DFT results

Sc3Al2N5 in No. 12, (100) face, 4.4 Å film
functional: GGA-PBE
remark: doubtful: it includes the strain energy of another functional's geometry
γ_surf: 3.43 J/m²

In2AlGaP3As in No. 8
functional: HSEsol
calculated bandgap: 1.60 eV

AgCoO2 in No. 166, (11-20) face, 7.1 Å film
functional: r²SCAN
ionization potential (IP): 4.76 eV

InAl2N3, (11-20) film, about 10 Å thick (on the ordered crystal's own axes), with Y for the outermost In
functional: HSE06@PBE
conduction band minimum below the vacuum level: 2.30 eV